Calculated properties

According to r2SCAN+rVV10, a 5-atom Pd cluster on β-Si3N4(10-10) with 4.5 NH2 and 4.5 NH per nm² (minimum-energy configuration found, non-reacted with the surface) (remark: this method missed its lab check; may include a change of the surface itself) has an energy gain per atom on clustering of isolated adatoms (positive if clustering is favourable) of 0.92 eV and a detachment energy of one atom to an isolated adatom of 1.35 eV.
At the RPBE on r2SCAN geometries level, dissolved Ge in Mo2C (Pbcn) (rich limits set by the pure elements or spontaneous vacancies, ignoring other compounds) (remark: the same calculation in r2SCAN missed its lab check) shows an equilibrium Ea for Mo-vacancy-assisted diffusion from the ground-state site, Mo-rich of 4.75 eV and a C-rich equilibrium activation enthalpy of diffusion via V_Mo, with its most stable site as the zero of energy of 4.47 eV.
At the rev-vdW-DF2 level, 6-atom Nb cluster supported on α-cristobalite SiO2(101) with a single-silanol density of 4.9 nm⁻² (unreacted with the surface) (remark: the same calculation in r2SCAN+rVV10 missed its lab check; rests on an intact structure that is metastable against reacting with the surface; the flat form isn't level) shows an E(heaped or upright) − E(flat-lying) of -2.59 eV.
According to HSE06-D3(BJ) on r2SCAN+rVV10 geometries, one N2 molecule on free-standing monolayer 1H-MoS2 with a vacancy of one Mo and three of its S neighbours (cut from the upper face) (physisorbed above the sheet, at its energy minimum) (remark: the defect has reconstructed, with an atom moved to another site) has a calculated Eg at Γ (77-atom periodic sheet) of 1.43 eV.
At the HSE06 level, substitutional Rh on the B site in c-BAs (μi = μi(pure element) for every species) (remark: a hybrid suits this metal reservoir poorly; not checked against measurements) shows a formation energy with the Fermi level at midgap of 2.11 eV, a stable charge state q at midgap EF of 0.00 e, a formation energy in the +2 charge state with the Fermi level at the valence band maximum of 1.50 eV, a formation energy in the +1 charge state with the Fermi level at the valence band maximum of 1.51 eV, a formation energy in the 0 charge state with the Fermi level at the valence band maximum of 2.11 eV and a formation energy in the -1 charge state with the Fermi level at the valence band maximum of 3.58 eV.
According to r2SCAN, Fe on Al's site at the As core of the 30° Shockley partial in Al1 As1 (F-43m, no. 216) (Burgers vector 1/6⟨112⟩, line along ⟨110⟩, glide plane (111), core structure: glide set, with its core atoms paired along the line, one defect per 16.1 Å of line) (remark: this method missed its lab check in Si; includes the potential of a charged line, which depends on the cell) has a binding energy to the dislocation in charge state -1 (positive = attractive) of 0.64 eV.
At the ωB97M-V/C-PCM//B3LYP-D4 level, the aqueous cleavage of the Si-H bond of Si(OH)-H on an edge of a ten-atom cage cut from silicon and capped with H, as on a (100) face (a cluster model of silicon) by OH⁻ with N(CH3)4⁺ (3 further explicit waters, etchant at 1 mol/L, its parts already together, associative path) (remark: this method missed its lab check) shows a ΔG(separated reactants → reactant complex) at 25 °C of -19.9 kJ/mol, a free energy of the Si–O bond-forming transition state TS1 relative to the isolated reactants at 25 °C of 19.7 kJ/mol, a ΔG(separated reactants → intermediate adduct) at 25 °C of -6.2 kJ/mol, a ΔG‡ of TS2 (Si–H scission with H transfer, 25 °C) measured from the separated reactants of 30.8 kJ/mol and a Gibbs free energy change from the separated reactants to the product complex at 25 °C of -108.5 kJ/mol.
According to r2SCAN ΔSCF, an In atom (with a share of the trapped electrons; neighbours O at 2.08, 2.25, 2.28, 2.28 and 2.29 Å; nearest metal In at 3.01 Å; 2.08 Å from the defect) at an O vacancy (charge 0; the missing O was bonded to 3 In and 1 Ga; nearest metals In at 2.0 Å, In at 2.1 Å, In at 2.1 Å, Ga at 2.3 Å and Ga at 4.0 Å) in amorphous In-Ga oxide (In:Ga = 2:1) (remark: not checked against measurements; a learned potential made the glass; it may ionize in a larger cell) has an EB(In 3d) − ⟨EB(In 3d, defect-free film)⟩ of -0.49 eV.
At the RPBE on rescaled r2SCAN geometries level, P trapped at a vacancy of Ti in TiSi2 (Cmcm) (P next to 8 Si) (remark: not checked against measurements; the lowest interstitial has a host atom off its site, which may take a high barrier to reach; in the undisturbed crystal it would dissolve less, bind to vacancies more strongly and perhaps move faster) shows a ZPE-uncorrected E_bind(P_i–vacancy) with attraction taken as positive of 2.77 eV and a P–vacancy binding energy (relative to interstitial P, positive for attraction, with r2SCAN ZPE correction) of 2.78 eV.
According to r2SCAN+rVV10 on rev-vdW-DF2 geometries, an ordered monolayer of the carboxylic acid C12H22O2 (R-COOH → RCOO* + ½ H2, R = undec-10-enyl) on bare W(110) (4.04 molecules per nm², 2 per cell) (remark: not checked against measurements; a carboxylate has bent over, and binds through its carbon too) has a grafting energy per molecule from the vapour onto the ungrafted surface (favourable when negative) of -3.15 eV.
At the PBEsol level, randomly placed Ir atoms on Cu sites in Al2 Cu1 (I4/mcm, no. 140) (concentration 9% on the copper sublattice, 2.9 per 100 sites overall) shows a D_calc of 4.88 g cm⁻³ and a ΔV/V0 vs. the defect-free crystal with equal site count (uncertainty ≥ 0.5 percentage points) of 0.7 %.
According to r2SCAN, a Si vacancy near the interface of HfO2/SiO2 on Si (001) (interface 1 (upper (001) face of Si, against SiO2), 1.7 Å into the Si, site coordinated by 4 Si, EF at VBM of Si, Si reference) (remark: one site in one model; includes a wider rearrangement of the stack; not checked against measurements) has an E^f (q = 0) of 3.39 eV and an E^f (q = -1) of 3.78 eV.
According to PBEsol, GB diffusion of S in fcc Rh, Σ9 (114)[1-10] symmetric tilt boundary (remark: the same calculation in r2SCAN missed its lab check) has a vacancy-mediated migration barrier of substitutional S on Rh sites along [1-10], as an S–vacancy pair of 0.98 eV, a vacancy-mediated migration barrier of substitutional S on Rh sites along [22-1], as an S–vacancy pair of 1.49 eV, a S interstitial/interstitialcy migration energy, [1-10] direction of 1.02 eV and a S interstitial/interstitialcy migration energy, [22-1] direction of 2.57 eV.
According to r2SCAN molecular dynamics, a recoiling N atom in Ga1 N1 (P63mc, no. 186) (one trajectory in a 192-atom wurtzite supercell at 0 K, primary knock-on atom bound to 4 Ga and given 15.7 eV of kinetic energy, impulse approx. 3° from [11-20] and 38° from aiming at a bonded neighbour, launch line offset 0.2 Å from the N atom 3.2 Å ahead) has a time to peak potential energy of 78.3 fs, a recoil atom displacement at peak potential energy of 2.37 Å, a d_min(Ga–Ga) reached in the cell of 2.72 Å, a shortest Ga-N interatomic distance in the supercell during the trajectory of 1.45 Å and a d_min(N–N) reached in the cell of 1.28 Å.
At the RPBE on rescaled r2SCAN geometries level, a free-standing 1.68 nm thick (10-10) film of Pd2 Si1 (P-62m, no. 189) (atomic layers: 21, termination: Pd on Si (both faces), unrelaxed first interlayer spacing: 0.34 Å, temperature: 300 K, current direction: [0001]) (remark: not checked against measurements) shows a ballistic conductance per width G/W at -0.2 eV relative to the Fermi level of 9.13 G₀/nm, a ballistic conductance per width G/W at -0.1 eV relative to the Fermi level of 7.46 G₀/nm, a ballistic conductance per width G/W at +0.1 eV relative to the Fermi level of 7.60 G₀/nm and a ballistic conductance per width G/W at +0.2 eV relative to the Fermi level of 7.64 G₀/nm.
According to r2SCAN-D4/SMD//B3LYP-D4, OH⁻-induced splitting of ScF2(H2O)-NHSc(OH)2(H2O) (ScN model cluster) at its Sc–N bond under aqueous conditions (3 extra explicit H2O, [etchant] = 1 M, hydrolysis pathway) (remark: this method missed its lab check; includes the metal's uptake of water; the metal may hold too few waters; forms with a further bridge, which can be much lower, were left out) has a ΔG(separated reactants → reactant complex) at 25 °C of -102.1 kJ/mol, a free-energy level of the transition state relative to the separated reactants, Sc-N bond scission with H transfer, 25 °C of -58.8 kJ/mol and a Gibbs free energy change from the separated reactants to the product complex at 25 °C of -161.2 kJ/mol.
At the HSE06 + one-dimensional multiphonon theory level, Rh on Ga's site in zinc-blende GaP (F-43m) (net spin 0 μB at charge +2 and 1 μB at charge +1) (remark: such values missed their lab check badly, and real capture can be far faster) shows a hole capture cross section by direct multiphonon emission at 300 K for the defect in charge state +1 of 3.2e-16 cm², a hole capture cross section by direct multiphonon emission at 150 K for the defect in charge state +1 of 1.1e-16 cm², a hole capture cross section by direct multiphonon emission at 450 K for the defect in charge state +1 of 4.7e-16 cm², a hole trapping coefficient at 300 K via direct multiphonon emission, trap charge state +1 prior to capture of 4.6e-09 cm³/s and an activation energy of the hole capture cross section near 300 K for charge state +1 of 0.03 eV.
At the RPBE//rev-vdW-DF2 level, the reaction PtF6(g) + 3/2 (CH3)2NNH2(g) → Pt(s) + CH3NCH2(g) + HCN(g) + 1/2 N2(g) + 6 HF(g) (remark: this method missed its lab check, putting depositions too far uphill) shows a ΔE_rxn (electronic) of -7.12 eV, a thermodynamic driving force as ΔG of reaction at 200 °C, each gas at 1 bar of -11.68 eV, a thermodynamic driving force as ΔG of reaction at 300 °C, each gas at 1 bar of -12.55 eV and a thermodynamic driving force as ΔG of reaction at 400 °C, each gas at 1 bar of -13.41 eV.
According to HSE06-D3(BJ)//r2SCAN+rVV10 with a ωB97M-V cluster correction, the reaction GeCl4(g) + H* → GeCl3* + HCl(g) (exchange with a surface group; the two bonds swap partners) at a surface Ge atom on H-passivated Ge(110) (surface supercell of 1.36 nm²) (remark: not checked against measurements) has a ΔE‡ (from the adsorbed state) of 2.64 eV, a TS energy vs. separated reactants of 2.23 eV, a reverse activation barrier measured from the adsorbed final state of 2.77 eV and an overall barrier height, largest energy difference between any state and a later, higher one, counting desorption of 2.64 eV.
According to LAK with a full core hole on r2SCAN geometries, an O atom (neighbours Ga at 1.83 Å (which has 4 O), Zn at 1.84 Å (4 O), Zn at 1.94 Å (5 O)) in amorphous Ga-Zn-O with Ga:Zn = 1:2 (defect-free, melt-quenched sample 3, broadened by 1 eV, energy scale aligned to the experimental peak of ZnO) (remark: such values missed their lab check; a learned potential made the glass) has an oxygen K-edge XAS onset (0.25 Mb cross-section threshold) of 531.92 eV, a spectral centroid Ec of the oxygen K-edge absorption in the range 528 to 548 eV of 538.74 eV, an O K-edge XAS peak position (1st of 3 peaks) of 535.5 eV, a position of the 2nd of 3 oxygen K-edge absorption peaks of 537.1 eV and an energy of the 3rd of 3 peaks in the O K-edge XAS spectrum of 542.1 eV.
At the r2SCAN level, N on S's site at the S core of the 30° Shockley partial in S1 Zn1 (F-43m, no. 216) (Burgers vector 1/6⟨112⟩, line along ⟨110⟩, glide plane (111), core structure: glide set, unreconstructed, one defect per 15.2 Å of line) (remark: this method missed its lab check in Si; only the best place tried, as it's hardly bound or is repelled; includes the potential of a charged line, which depends on the cell) shows a defect–dislocation binding energy at midgap EF, q = +1 at the core and q = -1 in the bulk, positive for attraction of -0.38 eV.
According to HSE06 on r2SCAN geometries, an In atom (bonded to 5 O; 3.48 Å from the defect) at interstitial H (charge +1; as a hydroxyl; nearest metals In at 2.6 Å, In at 2.6 Å, Zn at 2.7 Å, In at 2.8 Å and In at 3.3 Å) in amorphous multicomponent oxide with In, Ga and Zn cations in a mole ratio of 10:1:1 (remark: such values missed their lab check, which had only other elements; a learned potential made the glass) has a ¹¹⁵In C_Q of 297 MHz.
At the rev-vdW-DF2//r2SCAN+rVV10 level, a neutral P atom on C's site in H/diamond(110) (surface supercell of 1.07 nm²) (remark: r2SCAN+rVV10 missed its lab check; a carrier lies partly on the slab's underside; its electronic state is in doubt) shows a segregation energy from the fifth atomic plane to the topmost plane (negative means favourable) of -1.66 eV, a segregation energy from the fifth to the second atomic layer (negative if favorable) of -0.49 eV, an energy change on moving the solute from the fifth to the third atomic layer (negative if favourable) of -0.13 eV, a segregation energy E(L4) − E(L5) of -0.03 eV and a segregation energy from the fifth atomic layer to the top atomic layer, with that site's H gone to the gas as ½ H2 (negative if favourable) of -3.10 eV.
According to r2SCAN-D4//ωB97X-D3(BJ), the ligand-exchange pathway from ZrF4 + SiH2I2 to ZrF3I + SiH2FI in the gas phase (remark: not checked against measurements) has an enthalpy of activation at 298 K (singlet pathway, from separated reactants) of 34.1 kJ/mol.
According to r2SCAN on HSE06 geometries, a H–H defect pair (H_i–H_i) in hexagonal GeO2 (charge state +1, total spin 1/2, approximate point group C1) (remark: this charge is never the stable one) has a spin population summed over all Ge atoms of 0.49 electrons, a spin population summed over all H atoms of 0.02 electrons and a spin population summed over all O atoms of 0.49 electrons.
At the r2SCAN level, Cd diffusion by exchange with a vacancy in Al2 Pt1 (Fm-3m, no. 225) (substitutional on the Al site, paired with V_Al) (remark: not checked against measurements; activation energies built on it missed their lab check) shows an activation energy for migration in three dimensions of 1.00 eV and an E_saddle,max (solute hops) − E_min (solute–vacancy pair) of 0.56 eV.
At the LAK on r2SCAN geometries level, an O atom (bonded to 3 Ga at 1.85 to 1.99 Å) in amorphous multicomponent oxide with In, Ga and Zn cations in a mole ratio of 3:1:1 (quenched sample no. 7, free of defects) (remark: such values missed their lab check; a learned potential made the glass) shows a nuclear quadrupole coupling constant C_Q of ¹⁷O of 4.73 MHz.
According to PBE0-D3(BJ), the gas-phase reaction HfH4 + NH3 → HfH3(NH2) + H2 (remark: not checked against measurements) has an entropy change of the reaction at 298 K and 1 bar of 0 J/(mol K).
At the rev-vdW-DF2 level, the reaction Ru(CH2CHCH2)2(cod)* → Ru(CH2CHCH2)(CH2CHCH)(cod)* + H* on Ru(0001) precovered with 7.5 CO per nm² (1.59 nm² cell, cod: 1,5-cyclooctadiene) (remark: this method missed its lab check on clean surfaces' barriers) shows an Ea from the adsorbed reactant of 0.61 eV.
According to transition-state theory on RPBE//r2SCAN+rVV10, the reaction O-SiH(NMe2)2* + H2O → O-SiH(NMe2)(OH)* + HNMe2 (co-reactant's ligand exchange; following O-H* + SiH(NMe2)3 → O-SiH(NMe2)2* + HNMe2; the grafted Si is bonded to one O of the surface) on hydroxylated α-Al2O3(0001), with 15.3 bridging OH per nm² (1.37 nm² cell) (remark: r2SCAN+rVV10 missed its lab check on barriers; a higher saddle may lie on the way) has a log10 of the first-order rate constant in s⁻¹ for barrier crossing from the adsorbed state at 300 °C of -4.2 and a log10 of the first-order rate constant in s⁻¹ for barrier crossing from the adsorbed state at 400 °C of -1.8.
According to r2SCAN+rVV10, Ca-alloyed rock-salt BaO containing 1 Ca in place of Ba per 16 formula units (R3m, cell relaxed at zero pressure, pseudocubic frame with a ≤ b ≤ c) (remark: not checked against measurements) has a unit cell parameter a of 5.482 Å, a unit-cell edge length b of 5.482 Å, a length of lattice vector c of 5.482 Å and a cell volume per formula unit of 41.19 Å^3.
According to transition-state theory with Eckart tunneling on CCSD(T)//ωB97X-D3(BJ), the reaction of InH2(CH3) with H2 to form InH3 and CH4 in the gas phase (remark: the same calculation in ωB97M-V missed its lab check on rates; its basis overbinds saddles with such heavy atoms, so the barrier is probably too low) has a log10(k∞/cm³ molecule⁻¹ s⁻¹) at 100 °C of -32.0, a log10(k∞/cm³ molecule⁻¹ s⁻¹) at 200 °C of -28.1, a log10(k∞/cm³ molecule⁻¹ s⁻¹) at 300 °C of -25.4 and a log10(k∞/cm³ molecule⁻¹ s⁻¹) at 400 °C of -23.4.